formula & symmetry & functional & volume-normalized absorption cross section of a small nanosphere in water (400–700 nm) [μm²/μm³] & volume-normalized absorption cross section of a small nanosphere in water (700–1350 nm) [μm²/μm³] \\
\hline
Al$_4$AgPtSr$_2$ & Amm2 & DFT-r2SCAN & 23 & 7.0 \\
intermetallic ScNi$_{5}$Al$_{2}$ & I4/mmm & DFT-r2SCAN & 14 & 4.4 \\
intermetallic EuAgBi & P6$_{3}$/mmc & r2SCAN+rVV10 & 12 & 3.1 \\
intermetallic Sc$_{3}$ZrNi$_{4}$ & R$\bar{3}$m & DFT-r2SCAN & 18 & 9.7 \\
intermetallic Zr$_{2}$Pt$_{9}$In & P4/mmm & DFT-r2SCAN & 8.3 & 2.3 \\
ZrTi2Co & Cmcm & DFT-r2SCAN & 11 & 3.9 \\
intermetallic YCd$_{3}$ & Fm$\bar{3}$m & DFT-r2SCAN & 13 & 5.2 \\
yttrium nickel indium silicide (Y$_{4}$Ni$_{2}$InSi$_{4}$) & C2/m & DFT-r2SCAN & 14 & 5.0 \\
MnNi4 & I4/m & DFT-r2SCAN & 15 & 3.9 \\
intermetallic Ca$_{4}$In$_{3}$Sn & P4/mmm & DFT-r2SCAN & 26 & 5.1 \\
SrAu6Al3 & P1 & DFT-r2SCAN & 18 & 3.8 \\
Mg7Cu & P-6m2 & DFT-r2SCAN & 5.6 & 1.4 \\
intermetallic La$_{4}$PtAgAu$_{2}$ & R$\bar{3}$m & DFT-r2SCAN & 27 & 7.2 \\
strontium scandium hafnium arsenide (Sr$_{3}$Sc$_{2}$HfAs$_{6}$) & C2/m & r2SCAN+rVV10 & 19 & 9.9 \\
intermetallic CaPdCu$_{4}$ & P$\bar{6}$m2 & DFT-r2SCAN & 24 & 4.8 \\
intermetallic MgRh$_{5}$In$_{4}$ & P4/mmm & DFT-r2SCAN & 19 & 6.2 \\
Sc$_{8}$As$_{3}$Te$_{4}$Se & R$\bar{3}$m & DFT-r2SCAN & 13 & 12 \\
V$_{2}$ThSi$_{2}$C & P4/mmm & DFT-r2SCAN & 12 & 5.7 \\
intermetallic Y$_{4}$Rh$_{3}$Ga$_{16}$ & P4/mmm & DFT-r2SCAN & 11 & 3.2 \\
intermetallic FeCoIrZn & F$\bar{4}$3m & DFT-r2SCAN & 10 & 4.6 \\
intermetallic ScTaRu & Cmcm & DFT-r2SCAN & 12 & 4.4 \\
iridium silicide (Ir$_{7}$Si) & Fm$\bar{3}$m & DFT-r2SCAN & 8.5 & 3.2 \\
magnesium zinc germanide (MgZnGe) & P4/nmm & DFT-r2SCAN & 3.6 & 5.6 \\
intermetallic Sr$_{2}$Ca & I4/mmm & DFT-r2SCAN & 79 & 7.0 \\